Computed values

CaCu2GaSi [I4mm] (cell parameters taken from CaRh2GaSi) was studied in DFT (PBEsol), where its product of resistivity and electron mean free path along the c direction equals 9.354 10⁻¹⁶ Ω m². Ca2PdIn [P4/mmm] was studied in DFT (r2SCAN), where its product of resistivity and electron mean free path along the c direction equals 10.59 10⁻¹⁶ Ω m². MgPtGa3 [I4mm] was studied in DFT (r2SCAN), where its product of resistivity and electron mean free path along the c direction equals 21.07 10⁻¹⁶ Ω m². Within DFT (r2SCAN), LaIrGe2Si [I4mm] is found to have a product of resistivity and electron mean free path along the c direction of 15.66 10⁻¹⁶ Ω m². CuAl4 [R-3m] (cell parameters taken from AgAl4) was studied in BEEF-vdW, where its product of resistivity and electron mean free path along the c direction equals 8.913 10⁻¹⁶ Ω m². Within DFT (PBEsol), Cu3Se2 [R32] (on the lattice of Pd3Se2) is found to have a product of resistivity and electron mean free path along the c direction of 12.42 10⁻¹⁶ Ω m². Within DFT (r2SCAN), BaY2Ag3 [P4/mmm] is found to have a product of resistivity and electron mean free path along the c direction of 34.32 10⁻¹⁶ Ω m². Within DFT (r2SCAN), BaZn2GeSn [I4mm] is found to have a product of resistivity and electron mean free path along the c direction of 53.23 10⁻¹⁶ Ω m².